According to PBEsol + dilute-defect thermodynamics with r²SCAN vibrations, Si vacancy in VSi2 (P6222) (remark: the same calculation in r2SCAN missed its lab check on diffusion in compounds) has a log10 of the equilibrium concentration per lattice site at 400 °C (stoichiometric crystal) of -15.6, a log10 of the equilibrium concentration per lattice site at 400 °C (0.2 at.% excess Si) of -21.7 and a log10 of the equilibrium concentration per lattice site at 400 °C (0.2 at.% excess V) of -11.5.

According to r²SCAN (VASP), substitutional Zr on the Si site at the (4,1) stacking fault on the (0001) plane in hexagonal SiC (silicon carbide) (P63mc) (polytype 4H, Zhdanov numbers along the outward normal of the Si face, net charge 0) has a Bader charge of Zr (on the site nearest the fault plane) of 2.0 e, a shortest Zr-C distance (on the site nearest the fault plane) of 2.104 Å, a displacement of Zr off its site (on the site nearest the fault plane) of 0.01 Å, a Bader charge of Zr (far from the fault) of 2.0 e, a shortest Zr-C distance (far from the fault) of 2.107 Å and a displacement of Zr off its site (far from the fault) of 0.07 Å.

At the PBEsol ΔSCF on r²SCAN+rVV10 geometries level, a surface Mo atom (bonded to 2 O and 10 Mo, and to O and C of the adsorbate; 1.0 Å below the adsorbate-free surface's top heavy atom) beside intact adsorbed W(CO)6 on Mo(110) surface with a 1/2 ML (2×1) oxygen overlayer in threefold sites (surface coverage 0.89 nm⁻²) (remark: its lab check passed, but had no case like this; at best metastable, as a reacted form is lower) shows a core-level Mo 3d5/2 binding energy (from the Fermi level, calibrated to one measured line) of 228.34 eV and a core-level Mo 3d5/2 binding-energy shift (relative to the substrate's own line) of 0.45 eV.

According to transition-state theory on r²SCAN+rVV10, the reaction [C5H15N2Si]* + Ru(tmm)(CO)3 → [C5H15N2Si]Ru(tmm)(CO)2* + CO (Ru(tmm)(CO)3 = tricarbonyl(trimethylenemethane)ruthenium) at a full inhibitor layer of tris(dimethylamino)(methyl)silane (bound by SiMe(NMe2)3 + H* → SiC5H15N2* + C2H7N; 1.4 per nm²) on amorphous SiO2 with 4.1 OH per 100 Å² of surface (1.45 nm² surface unit cell, gas-phase pressure of 10 Pa) (remark: not checked against measurements; an unconfirmed saddle; one patch of a glass that a learned potential made; the slab has a lower form; with estimated vibrations) has a log10 of the net rate per site in s⁻¹, ignoring competing reactions (150 °C) of -18.4, a log10 of the net rate per site in s⁻¹, ignoring competing reactions (250 °C) of -15.2 and a log10 of the net rate per site in s⁻¹, ignoring competing reactions (350 °C) of -13.0.

At the transition-state theory on ωB97M-V//r²SCAN+rVV10 level, the reaction O-H* + GaMe3 → O-GaMe2* + CH4 (GaMe3 = trimethylgallium) at a full inhibitor layer of (dimethylamino)trimethylsilane (bound by SiMe3(NMe2) + H* → SiC3H9* + C2H7N; 2.7 per nm²), less one molecule per cell, on amorphous Al2O3 with 7.2 OH per 100 Å² of surface (1.11 nm² surface unit cell, gas-phase pressure of 10 Pa) (remark: not checked against measurements; one patch of a glass that a learned potential made; the slab has a lower form; with estimated vibrations) shows a Arrhenius activation energy of the reaction from the adsorbed state (250 °C) of 0.51 eV, a log10 of the rate constant of the reaction from the adsorbed state in s⁻¹ (250 °C) of 8.3, a log10 of the reverse rate constant in s⁻¹ (250 °C) of -7.7, a Arrhenius activation energy of desorption of the gaseous product (250 °C) of 0.17 eV, a log10 of the rate constant of desorption of the gaseous product in s⁻¹ (250 °C) of 10.8 and a log10 of the reaction probability per collision (250 °C) of -0.1.

According to RPBE on r²SCAN+rVV10 geometries, one K atom on free-standing monolayer 1H-MoS2 with O in place of one S of the upper face (remark: the same calculation in r2SCAN+rVV10 missed its lab check) has a binding energy (at its deepest site, against the free atom, positive if bound) of 1.60 eV, an energy relative to the free atom (at the transition state for passing through) of 8.82 eV, an energy relative to an adatom on the pristine sheet (at its deepest site) of -0.38 eV and an energy relative to an adatom on the pristine sheet (at the transition state for passing through) of 10.04 eV.

At the one-shot HSE06 on r²SCAN+rVV10 orbitals and geometries level, a freestanding (111)-oriented monoclinic ZrO2 (P21/c) thin film with a thickness of 5 cation layers (4 HF adsorbed on each surface per 49 Å² cell) (remark: this method missed its lab check; sensitive to the arrangement of H; the k-mesh can miss a band edge) shows an ionisation energy (from the bulk band edge, mean of both faces) of 8.59 eV.

According to HSE06, O-deficient site (V_O) with 2 H added, close to the a-Al2O3/a-InGaZn4O7 interface (depth in a-Al2O3 = 0.4 Å, relative to interface 2) (remark: one site in one model; a nearby site is lower; a lower state of another sort isn't counted; includes a wider rearrangement of the stack; an unsure charge correction; a lower structure may be missing; the passivant doesn't stay bonded at the defect; not checked against measurements) has a binding energy (positive if bound) relative to 2 free H atoms (Fermi level at the VBM of amorphous InGaZn4O7) of 9.91 eV, a binding energy (positive if bound) relative to 2 free H atoms (Fermi level at mid-gap of amorphous InGaZn4O7) of 7.44 eV and a binding energy (positive if bound) relative to 2 free H atoms (Fermi level at the CBM of amorphous InGaZn4O7) of 4.96 eV.

According to ωB97M-V/SMD//B3LYP-D4, the aqueous reaction H15FSi10 (SMILES F[Si]12[SiH2][SiH]3[SiH2][SiH]([SiH2][SiH]([SiH2]3)[SiH2]1)[SiH2]2) + H2O2 → H15FOSi10 (SMILES F[Si]12O[SiH2][SiH]3[SiH2][SiH]([SiH2][SiH]([SiH2]3)[SiH2]1)[SiH2]2) + H2O (undissociated molecules at 1 mol/L in pure water, no explicit solvent) (remark: checked against only a few measurements) has a Gibbs energy of reaction at 25 °C of -499.6 kJ/mol and an electronic energy of reaction of -514.2 kJ/mol.

According to optB88-vdW//rev-vdW-DF2, SiHOH* → OH* + SiH* on Si-terminated Mo3Si(110) (remark: not checked against measurements) has a reaction energy (each species adsorbed separately) of 0.24 eV.

At the PBE0-D3(BJ) level, the gas-phase reaction AuMe3(CNMe) → AuMe3 + CNMe (CNMe: methyl isocyanide) (remark: this method missed its lab check) shows a bond dissociation enthalpy at 298 K of 144.0 kJ/mol and a reaction entropy at 298 K and 1 bar of 144 J/(mol K).

According to scalar-relativistic r²SCAN, a single gas-phase pair of neutral Ti and Cd atoms (pair potential normalized to the Coulomb repulsion of the bare nuclei, lowest electronic state obtained) (remark: not checked against measurements; r2SCAN's free Ti atom has a configuration that isn't the lowest in CCSD(T)) has a screening function (1 Å apart) of 0.00909, a screening function (1.1 Å apart) of 0.00661, a screening function (1.2 Å apart) of 0.00484, a screening function (1.3 Å apart) of 0.00355, a screening function (1.4 Å apart) of 0.00262 and a screening function (1.5 Å apart) of 0.00192.

At the optB88-vdW//rev-vdW-DF2 level, CH3N(C)CCHN(CH2)CH2 dissociation into CH2N(CH2)CHC and CH3NC on the Ni-terminated (100) surface of δ-Ni2Si (lattice axes b < a < c) (remark: the same calculation in rev-vdW-DF2 missed its lab check) shows an activation barrier from the adsorbed reactant of 0.96 eV.

At the harmonic transition-state theory on r²SCAN+rVV10//rev-vdW-DF2 level, the reaction MoH2Cp2* → MoH2(cyclo[CCHCHCHCH])(Cp)* + H* on Si-terminated tetragonal MoSi2(112) precovered with 15.7 Si per nm² (surface cell area 1.65 nm²) (remark: the same calculation in rev-vdW-DF2 missed its lab check on clean surfaces' barriers; the barrier may be far too high, as the path may not begin at the reactant's lowest pose; the surface itself rearranges; the layer rearranges into a lower form than its reference; the search may have missed a lower arrangement of the layer; the layer is metastable; may be too fast, as any rise to the separated fragments isn't counted) shows a log10 of the reaction probability per collision from the gas (300 °C) of -4.9.

According to r²SCAN with a full core hole, an O atom (neighbours Ga at 1.84 Å (which has 4 O), Zn at 1.95 Å (4 O), Ga at 1.98 Å (5 O)) in amorphous mixed oxide of indium, gallium and zinc in the atomic proportions 1:2:1 (quenched structure 4, no defects, broadening of 1 eV, energy axis shifted so the ZnO peak matches experiment) (remark: not checked against measurements; a learned potential made the glass) has a peak cross-section of the O K-edge absorption (1st of 4 peaks) of 1.40 Mb, a peak cross-section of the O K-edge absorption (2nd of 4 peaks) of 0.59 Mb, a peak cross-section of the O K-edge absorption (3rd of 4 peaks) of 0.63 Mb and a peak cross-section of the O K-edge absorption (4th of 4 peaks) of 0.39 Mb.

At the HSE06 ΔSCF level, a Si atom (bonded to 3 O at 1.64 to 1.65 Å and 1 Si at 2.42 Å; 1.5 Å from the defect's centre; 1.3 Å into the amorphous SiO2 from the interface) at an O vacancy (charge 0; 2.6 Å into the amorphous SiO2 from the interface) in a stack of SiO2 on Si(001) under 1.5% biaxial tension (remark: atoms' shifts narrowly missed their lab check; one small model of the interface; the frozen core made Si's shifts 12% too large in test molecules) shows a core-level Si 2p binding-energy shift (relative to the same atom without the defect) of -0.63 eV.